DFT results

LDA predicts that a neutral C-on-Si antisite defect (C_Si) (next to 4 Ge) in Ge₅Si₂C (P3m1, #156) (biaxial ε∥ = -0.5%, (0001) plane in the ordered lattice's basis, cell size 32 atoms, μi at pure-element values) has a formation energy of 1.84 eV.
r2SCAN+D3(BJ)-ATM+SOC predicts that a neutral Ca-on-Hg antisite in SrCa3Hg2Sn2 (P-4m2) (32-atom cell, from the pure elements) (remark: doubtful: it includes the strain energy of another functional's geometry) has a formation energy of 0.66 eV.
GGA-PBEsol gives a neutral interstitial F atom (Fᵢ) in GaB₂As₃ (P3m1, #156) (vs. pure elements, 36 atoms/cell) a formation energy of -2.50 eV.
LAK predicts that a neutral O vacancy in rutile HfO2 (P42/mnm) (24-atom cell, Hf-rich) (remark: doubtful: it includes the strain energy of another functional's geometry) has a formation energy of 1.57 eV.